DFT results

1. Ir2O6Ra [P-31m]: r2SCAN magnetic moment 0.00 μB/atom
2. Ni4SiZn3 [P4/mmm]: r2SCAN magnetic moment 0.00 μB/atom
3. Zr2CuAl5 [P4/mmm]: r2SCAN magnetic moment 0.00 μB/atom
4. Pd3W [Pmmm]: r2SCAN magnetic moment 0.00 μB/atom
5. B8C31Cu8IrN32 [P1]: r2SCAN (remark: the magnetic order is undecided) magnetic moment 0.01 μB/atom
6. La3OZr [Pm-3m]: PBEsol magnetic moment 0.00 μB/atom
7. CuCd2GaSeS3 [Cm]: r2SCAN magnetic moment 0.00 μB/atom
8. AlMo4V5 [P4/mmm]: r2SCAN+rVV10 magnetic moment 0.00 μB/atom
9. As2Na2Si [Ibam]: rev-vdW-DF2 magnetic moment 0.00 μB/atom
10. Ba18O54SnSr35 [P1]: r2SCAN magnetic moment 0.00 μB/atom
11. Pr4Sn15Sr [P4/mmm]: r2SCAN (remark: 4f moments left out) magnetic moment 0.00 μB/atom
12. In2MoO6 [P321]: r2SCAN+rVV10 magnetic moment 0.00 μB/atom
13. Al4Ca12Fe3InO48Si4Zr8 [C2]: r2SCAN+U (remark: the magnetic order is undecided) magnetic moment 0.06 μB/atom
14. johannsenite (CaMnO6Si2): r2SCAN magnetic moment 0.00 μB/atom
15. C12Cd11N24Pb [C2/m]: B3LYP magnetic moment 0.00 μB/atom
16. Ag4Ir3MnO32S8 [P-1]: r2SCANh (remark: the magnetic order is undecided) magnetic moment 0.08 μB/atom